DFT results

When Ti4SnB4S in P-6m2, #187 is calculated with r2SCAN meta-GGA, the E_form is -1.06 eV/atom.
We ran r2SCAN meta-GGA on K3Mn2P2F in R-3m, #166 and found that its E_form is -1.07 eV/atom.
We ran r2SCAN+U on Na2CrO3 in Cmcm, #63 and found that its E_form is -1.91 eV/atom.
When Cu2NiO4 in C2/c, #15 is calculated with r2SCAN+U, the E_form is -0.78 eV/atom.
We ran GGA-PBE on HfNi4B4 in P42/nmc, #137 and found that its E_form is -0.41 eV/atom.
We ran r2SCAN meta-GGA on TiOF2 in R-3, #148 and found that its E_form is -3.51 eV/atom.
We ran r2SCAN meta-GGA on Cu3Fe4ThO12 in Im-3, #204 and found that its E_form is -1.68 eV/atom.
We ran r2SCAN meta-GGA on TiAl2 in I41/amd, #141 and found that its E_form is -0.47 eV/atom.
We ran HSE06 hybrid DFT on LiYHfO4 in I-4m2, #119 and found that its E_form is -3.24 eV/atom.
When K2ThAs2 in P-3m1, #164 is calculated with GGA-PBE, the E_form is -0.75 eV/atom.
We ran r2SCAN+rVV10 on CsInO2 in I-42d, #122 and found that its E_form is -1.73 eV/atom.
When Mn2O3 in Iba2, #45 is calculated with r2SCAN+rVV10, the E_form is -2.06 eV/atom. When Mn2O3 (phase not stated) is measured, the formation enthalpy is -232 kcal/mol, or -2.012 eV/atom (298 K).
When double perovskite Ca3WO6 is calculated with GGA-PBE, the E_form is -2.81 eV/atom. Experiment gives it a formation enthalpy of -2930.5 kJ/mol (298 K).
We ran r2SCAN+U+rVV10 on thortveitite-type Cr2P2O7 and found that its E_form is -2.31 eV/atom.
When SrMo2O7 in Pccm, #49 is calculated with r2SCAN meta-GGA, the E_form is -2.43 eV/atom.
When defect chalcopyrite CdAl2S4 in I-4 is calculated with r2SCANh, the E_form is -1.20 eV/atom.
When YNiIr4 in P-6m2, #187 is calculated with r2SCAN meta-GGA, the E_form is -0.40 eV/atom.
We ran r2SCAN+rVV10 on NaLiPdO2 in Imm2 and found that its E_form is -1.32 eV/atom.
When Ta3V2OsIr2 in Pmm2 is calculated with r2SCAN meta-GGA, the E_form is -0.46 eV/atom.
We ran r2SCAN+rVV10 on LiBeN in Pnma and found that its E_form is -0.93 eV/atom.
We ran GGA-PBE on K3V5O10 in P1, #1 and found that its E_form is -2.20 eV/atom.
We ran r2SCAN+U on Mn2GeO4 in I-42d, #122 and found that its E_form is -2.00 eV/atom.
When Na3CoO3 in P-1, #2 is calculated with r2SCAN meta-GGA, the E_form is -1.50 eV/atom.
We ran r2SCAN+U on LiCuCoF6 in Pc, #7 and found that its E_form is -2.19 eV/atom.
When FeRe2O8 in P-1 is calculated with r2SCAN+U, the E_form is -1.81 eV/atom.
We ran r2SCAN meta-GGA on La3YN4 in R-3m and found that its E_form is -1.59 eV/atom.
When CaZrCoSi in P4/nmm, #129 is calculated with GGA-PBE, the E_form is -0.57 eV/atom.
When TlCu2Br3 in Cmc21, #36 is calculated with r2SCAN+rVV10, the E_form is -0.49 eV/atom.
We ran GGA-PBEsol on LuRuCdH6 in F-43m, #216 and found that its E_form is -0.31 eV/atom.
We ran GGA-PBE on WMo2Rh6Zn in P21/m and found that its E_form is -0.22 eV/atom.
When CsNaH2 in C2/c, #15 is calculated with r2SCAN meta-GGA, the E_form is -0.24 eV/atom.
We ran r2SCAN meta-GGA on Sr2N3 in Cc, #9 (no spin) and found that its E_form is -0.56 eV/atom.